inward hopping of C at the Ti (0001) facet (1.9 C/nm², most stable surface site → most stable subsurface site within the top 2.15 Å) was studied in RPBE + harmonic transition-state theory on rescaled rev-vdW-DF2 geometries and vibrations (remark: the same calculation in rev-vdW-DF2 missed its lab check; magnetic, but relaxed without spin), where its log10 of the rate constant in s⁻¹ (200 °C) equals 10.8, its log10 of the rate constant in s⁻¹ (300 °C) equals 11.2 and its log10 of the rate constant in s⁻¹ (400 °C) equals 11.5. Within HSE06 ΔSCF on r2SCAN+rVV10 geometries, an O atom (in C10H14IrO4; bonded to C and Ir; O-C 1.28 Å, O-Ir 2.04 Å) of the adsorbed product of the step O-H* + Ir(acac)3 → O-Ir(acac)2* + Hacac on hydroxylated α-Al2O3(0001) slab carrying 15.3 bridging OH groups per square nanometer of surface (0.73 nm⁻² coverage) (remark: not checked against measurements; the product may have lower forms) is found to have a core-level O 1s binding-energy shift (relative to O bonded to C and Ir in gaseous Ir(acac)3) of -1.66 eV. O out-diffusion at the Si/Ti-terminated TiSi(210) surface (axes b < c < a, the most weakly bound atom of an adsorbed layer of 5.1 O atoms/nm² (5 per cell), with the others left on the surface, from its most stable site up to 2.15 Å deep to that on the surface) was studied in BEEF-vdW on rescaled rev-vdW-DF2 geometries (remark: not checked against measurements; the saddle leads to a state with a displaced host atom), where its overall barrier (without zero-point energy) equals 0.50 eV. N on O's site next to a vacancy of Ga in β-Ga2O3 [C2/m] (on the Ga site with 4 O neighbours at a mean 1.84 Å and the O site with 3 Ga neighbours at a mean 1.87 Å, net spin 0 μB at charge -2 and 1 μB at charge -3) was studied in HSE06 (remark: one charge is never the lowest (negative U); a lower electronic state was found; the pair isn't bound at some charges; the host also self-traps holes; such energies were too low in their lab check), where its vertical emission energy if radiative (hole capture at charge -3) equals 0.79 eV. Within r2SCAN+rVV10, the (01-11) surface of hexagonal (P-3m1) La2O3 (bare, lowest termination found) (remark: not checked against measurements) is found to have a surface energy of 0.93 J/m². TS2 of aqueous HCl etching of the Ti-O bond in Ti(OSiH3)2(OH)-OSiH3, a cluster model of a Ti silicate (3 further explicit waters, etchant at 1 mol/L, its parts already together, a path on which the metal first binds the new group; at this point: Ti-O breaks) was studied in B3LYP-D4/C-PCM, where its Ti-O distance (bond to the leaving group) equals 3.193 Å and its magnitude of the imaginary frequency equals 57 cm-1. A Ga atom (bonded to 4 O; 2.57 Å from the defect) at interstitial H (charge -1; as a hydroxyl; nearest metals Ga at 2.3 Å, Ga at 2.6 Å, Ga at 2.7 Å, Zn at 3.0 Å and Ga at 3.2 Å) in Ga-Zn-O in the amorphous phase (Ga:Zn at. ratio 5:1) was studied in LAK on r2SCAN geometries (remark: such values missed their lab check; a learned potential made the glass; metals trap two of the electrons; includes a lasting rearrangement of the glass), where its quadrupole coupling C_Q of ⁷¹Ga equals 24.2 MHz. Within LDA, monoclinic P21/c Hf0.5Zr0.5O2 with 12.5% cation-site Ho doping and 3.12% of O sites vacant for charge compensation (stress-free, Hf14Zr14Ho4O62 SQS supercell, one configuration) (remark: not checked against measurements) is found to have a shortest edge of the pseudocubic cell of 5.116 Å, a middle edge of the pseudocubic cell of 5.169 Å and a longest edge of the pseudocubic cell of 5.262 Å. Dissolved Mg in MoP [P-6m2] (rich limits set by the pure elements or spontaneous vacancies, ignoring other compounds) was studied in optB86b-vdW on r2SCAN geometries (remark: the same calculation in r2SCAN missed its lab check; this route is in doubt), where its equilibrium activation energy of diffusion by Mo vacancies, from its most stable site (Mo-rich) equals 5.96 eV and its equilibrium activation energy of diffusion by Mo vacancies, from its most stable site (P-rich) equals 4.59 eV. An Al atom (bonded to O and 2 C, and to N of the surface) of intact adsorbed AlMe2(OiPr) on Si(100)-(2×1), with one NH2 and one H on each dimer, and every NH2 on the same side of the row (coverage 0.85 per nm²) was studied in HSE06 ΔSCF on r2SCAN+rVV10 geometries (remark: not checked against measurements), where its core-level Al 2p3/2 binding-energy shift (relative to Al bonded to O and 2 C in gaseous AlMe2(OiPr)) equals -2.71 eV. Within RPBE on r2SCAN geometries, a primary knock-on gallium atom in InGaAs2 (zinc blende with CuAu-type order, bonded to 4 As, 144-atom cell at 0 K, knock-on along [-0.75 1 0.93], 65° off the nearest bond, miss distance 2.0 Å at the In atom 3.6 Å ahead, one trajectory, 8.29 eV recoil) (remark: not checked against measurements) is found to have a potential energy over the perfect crystal's (at the trajectory's highest frame) of 6.00 eV. Within optB88-vdW//rev-vdW-DF2, AlH3Cl_ads + Cu_ads → AlH2Cl_ads + CuH_ads on the θ-CuAl2(101) surface terminated by both Al and Cu (remark: this method puts whole depositions too far uphill) is found to have a reaction energy (each species adsorbed separately) of -0.19 eV. the hafnium–mercury neutral-atom pair in isolation (lowest electronic state found, head-on collision, vs. center-of-mass energy) was studied in scalar-relativistic Hartree-Fock (remark: not checked against measurements; lacks spin-orbit coupling, which matters here), where its distance of closest approach (at 1 eV) equals 2.634 Å, its distance of closest approach (at 3 eV) equals 2.255 Å, its distance of closest approach (at 10 eV) equals 1.887 Å, its distance of closest approach (at 30 eV) equals 1.572 Å, its distance of closest approach (at 100 eV) equals 1.262 Å and its distance of closest approach (at 300 eV) equals 1.011 Å. gaseous Mg(NH2)(NHtBu) (name: amido(tert-butylamido)magnesium) was studied in ωB97M-V//ωB97X-D3(BJ) (remark: not checked against measurements), where its vertical ionization energy equals 7.78 eV, its adiabatic ionization energy equals 7.51 eV, its adiabatic electron affinity equals 0.12 eV and its anion vertical detachment energy equals 0.69 eV. the reaction CCCHCHCHCO* → CHCHCHCC* + CO* on Ir(100) was studied in rev-vdW-DF2 (remark: this method missed its lab check), where its activation barrier from the adsorbed reactant equals 0.41 eV. Within rev-vdW-DF2, the reaction AlH2(acac)* → AlH(acac)* + H* on Al-terminated Ni2Al3(10-11) (acac: acetylacetonate) (remark: this method puts whole depositions too far uphill; a bond is so stretched that an adsorbate may be little more than its pieces) is found to have a reaction energy (each species adsorbed separately) of -0.01 eV.